When FeIr₂ in #63 is calculated with HSE06 hybrid DFT, the computed E_g is 0.00 eV. When Ba₂NiNbO₆ in #225 is calculated with HSE06 hybrid DFT, the computed E_g is 0.00 eV. When Sr2CoRu3Si4 in P-4m2 is calculated with r2SCAN meta-GGA, the computed E_g is 0.00 eV. When Cu6MnTaTe8 in P-4m2 is calculated with r2SCAN+rVV10, the computed E_g is 0.00 eV. When C₁₃H₂₂O in #4 is calculated with HSE06 hybrid DFT, the computed E_g is 5.34 eV. We ran HSE06 hybrid DFT on TlCdFe₂Br₈ in #1 and found that its computed E_g is 1.75 eV. When NaInBr₂ in #227 is calculated with HSE06 hybrid DFT, the computed E_g is 2.93 eV. We ran HSE06 hybrid DFT on KAg2F3 in Cmc21 and found that its computed E_g is 2.46 eV. We ran HSE06 hybrid DFT on CsYCoCl₆ in #5 and found that its computed E_g is 4.58 eV. When Cs₂RbRhCl₆ in #225 is calculated with r2SCAN+rVV10, the computed E_g is 2.17 eV. We ran HSE06 hybrid DFT on MnFeRuAs in F-43m and found that its computed E_g is 0.00 eV. When Li₂ZrGeS₄ in #10 is calculated with r2SCAN meta-GGA, the computed E_g is 0.11 eV. We ran HSE06 hybrid DFT on K₂Zn₂MnS₄ in #12 and found that its computed E_g is 2.67 eV. When Y2Cu4AlGe3 in P-4m2 is calculated with r2SCAN meta-GGA, the computed E_g is 0.00 eV. We ran r2SCAN+rVV10 on KTlPdBr₄ in #47 and found that its computed E_g is 1.14 eV. When KBaGdWO₆ in #216 is calculated with HSE06 hybrid DFT, the computed E_g is 3.87 eV. When Ba₂Pd₂Al in #15 is calculated with r2SCAN meta-GGA, the computed E_g is 0.00 eV. We ran HSE06 hybrid DFT on BeCdSn₂P₄ in #82 and found that its computed E_g is 1.59 eV. When SrLaCuAlO₅ in #57 is calculated with HSE06 hybrid DFT, the computed E_g is 2.86 eV. When Sr₂PtGe₃ in #69 is calculated with r2SCAN meta-GGA, the computed E_g is 0.00 eV. When Pd₂Zn₃Si in #227 is calculated with r2SCAN meta-GGA, the computed E_g is 0.00 eV. When NdSm3S6 in P21/m is calculated with HSE06 hybrid DFT (remark: 4f levels left out), the computed E_g is 1.79 eV. We ran HSE06 hybrid DFT on Na₃Sc₂IrO₆ in #12 and found that its computed E_g is 4.16 eV. When Zr₂N₂Se in #194 is calculated with HSE06 hybrid DFT, the computed E_g is 1.15 eV.